Within r2SCAN+rVV10, C4H5AgN2 (P21/c) is found to have a hole eff. mass (b direction) of 1.7 m0, an effective hole mass along a direction tilted 19° from the normal to the a–b plane of 4.0 m0 and a hole band mass in a direction inclined at 19° to [100] of 7.3 m0.

Within r2SCAN+rVV10, CaIn2Bi2 (I4/mmm) is found to have a total DOS at the Fermi energy calculated with SOC of 0.40 per eV per atom.